Calculated properties

formula & symmetry & functional & result \\
\hline
HfTe$_{2}$ (hafnium ditelluride) & #186 & optPBE-vdW & N(E) within ~0.2 eV of E$_{F}$ 0.258 states/eV per atom \\
VPt & P21/m & MN12-L & N(E) within ~0.2 eV of E$_{F}$ 1.019 states/eV per atom; average v$_{F}$ 3.401 10⁵ m/s \\